Computed values

1. trigonal Ga₃In₃P₅As (space group P3m1), -1% uniaxial strain along [1-100]: HSE06@PBE calculated band-gap energy 1.31 eV
2. tetragonal bismuth antimonate (BiSbO₄) (space group I4₁/amd), on the lattice of BiVO4: HSE calculated band-gap energy 3.45 eV
3. tetragonal Ta₂TiWCo₈ intermetallic (space group P4̄m2): vdW-DF net spin moment 0.29 μB per atom
4. trigonal AlGa₄BAs₆ (space group P3m1): evGW@r2SCAN calculated band-gap energy 0.77 eV